Task: estimate the PBE result for NiAl₅ in P4/mmm, tetragonal.
Answer: mean atomic volume 15 Å³/atom

Task: estimate the PBE result for FeMoAs2 in Pmn21 (-3% biaxial strain in the (100) plane).
Answer: net spin moment 0.5 μB per atom

Task: estimate the r2SCAN result for Ta₅NbN₆ in Cm, monoclinic (-3% axial strain in the [010] direction) (remark: doubtful).
Answer: density of states N(E) averaged over approximately E_F ± 0.4 eV 0.100 states/eV per atom

Q: What does PBE give for CoNiTe₂ in P-3m1, trigonal (at 5 GPa) (remark: without LO-TO splitting)?
A: The maximum zone-center phonon frequency (no LO-TO splitting) is 231 cm^-1.

Task: estimate the PBE result for SiSn in R3m, rhombohedral ((0001) plane strained biaxially by -0.5%).
Answer: density of states N(E) averaged over approximately E_F ± 0.2 eV 0.102 states/eV per atom and direction-averaged in-plane stress σ_ip (positive for tension) -0.566 GPa

Q: What does PBE give for TaNbO₅ in P2/m, monoclinic (at 20 GPa)?
A: The ρ is 7.283 g cm⁻³, the ⟨d_NN⟩ is 1.900 angstrom, the minimum distance from Nb to its nearest neighbors is 1.884 angstrom, the first-shell Nb bond distance (max.) is 2.072 angstrom and the (V − V_0)/V_0 is -35.43 %.

Task: estimate the PBEsol result for Li₆CoPb₂ in P-62m, hexagonal.
Answer: ρ 5.285 g cm⁻³, ⟨d_NN⟩ 2.736 angstrom, a 7.975 angstrom, c-axis lattice parameter 2.938 angstrom and average Pb-site bond length (11 nearest neighbors) 2.967 angstrom

Task: estimate the PBEsol result for ZrPdGe₂Si₂ in C2, monoclinic.
Answer: average Pd-site bond length (10 nearest neighbors) 2.801 angstrom